Formula; Space group; Functional; Result
monoclinic TlCu(SeO4)(OH); P21/m; r2SCAN meta-GGA; "C44 6.5 GPa; C55 16.4 GPa; C66 19.6 GPa; C15 8.9 GPa; C25 -0.6 GPa; C35 3.3 GPa"
Pd4Pt4Al; I4/mmm; r2SCAN meta-GGA; "optical reflectivity R at 450 nm 62 %; optical reflectivity R at 550 nm 68 %; optical reflectivity R at 633 nm 69 %; optical reflectivity R at 650 nm 69 %"
triclinic C14H19N3O3; P-1; r2SCAN+rVV10; "nearest-neighbour bond length d(H–O) 1.00 Å; nearest-neighbour bond length d(H–N) 1.01 Å; nearest-neighbour bond length d(C–H) 1.08 Å; nearest-neighbour bond length d(C–O) 1.22 Å; nearest-neighbour bond length d(C–N) 1.33 Å; C–C nearest-neighbor distance 1.39 Å"
tetragonal BaNi2As2; I4/mmm; r2SCAN meta-GGA; "colour parameter L* 65; CIELAB red-green coordinate a* 2; b* (CIELAB color) 7; chroma (C*_ab) 7"
orthorhombic RbBa2PaO5; Immm; r2SCAN + spin-orbit coupling; "spin splitting ΔE_VB 0.00 meV; VB spin-splitting coefficient α 0.00 eV Å; conduction-band spin splitting 0.00 meV; conduction band spin splitting parameter α_c 0.00 eV Å"
V2ZnC MAX phase; -; r2SCAN meta-GGA; mean atomic volume 11.8 A^3/atom
CaAu4Zn2Sn; R-3m; r2SCAN meta-GGA; "Im ε_inter at ħω = 0.5 eV 99; Im ε_inter at ħω = 0.75 eV 45; Im ε_inter at ħω = 1 eV 39; Im ε_inter at ħω = 1.25 eV 35; Im ε_inter at ħω = 1.5 eV 36; Im ε_inter at ħω = 2 eV 22"
rhombohedral CaFe2O(BO3)2; R32; r2SCAN+U; "principal component of the electric field gradient at the calcium site -3.23 ×10²¹ V/m²; asymmetry parameter η of the Ca EFG tensor 0.01; absolute value of the nuclear quadrupole coupling constant of calcium 3.19 MHz; frequency of the uppermost Ca NQR line 0.684 MHz; principal component of the electric field gradient at the iron site -8.16 ×10²¹ V/m²; asymmetry parameter η of the Fe EFG tensor 0.00"
tetragonal La2NiIn; P4/mmm; r2SCAN meta-GGA; B_0 55 GPa
orthorhombic AuGeSi; Amm2; r2SCAN meta-GGA; total DOS at the Fermi energy calculated with SOC 0.16 per eV per atom
anti-Th3P4-type La4Sb3; -; r2SCAN+rVV10; "average QTAIM charge of La 1.32 e; average QTAIM charge of Sb -1.76 e"
tetragonal La2Hf2O5Se2; I4/mmm; r2SCAN meta-GGA; "density-of-states mass of conduction electrons 1.1 m₀; effective conduction band density of states (300 K) 3.1e+19 cm⁻³; energy separation between the two lowest conduction bands 0.44 eV; valence-band hole effective mass 0.70 m₀; m*_DOS,h 2.3 m₀; effective DOS N_v (T = 300 K) 9e+19 cm⁻³"
triclinic CsPb2MnBr8; P-1; r2SCAN+U+rVV10; total DOS at the Fermi energy calculated with SOC 0.17 per eV per atom
orthorhombic Rb2MnO4; Pnma; r2SCAN+U; "B/G 1.93; speed of sound (longitudinal) 3.59 km s⁻¹; shear-wave speed c_s 1.99 km s⁻¹; average sound speed v_avg 2.21 km s⁻¹; θ_Debye 250 K; amorphous limit of the lattice thermal conductivity 0.60 W/m-K"
monoclinic LaSbAs2; Cm; r2SCAN+rVV10; "La 5d partial density of states at the Fermi level per eV per La atom 0.004; La 4f partial density of states at the Fermi level per eV per La atom 0.002; Sb 5s partial density of states at the Fermi level per eV per Sb atom 0.004; Sb 5p partial density of states at the Fermi level per eV per Sb atom 0.017; As 4s partial density of states at the Fermi level per eV per As atom 0.002; As 4p partial density of states at the Fermi level per eV per As atom 0.010"
Na2GaCrO4; P2/m; r2SCAN+U; "hole mass along the b-axis 2.0 m₀; m_h at 8° to the (100) plane normal 26 m₀"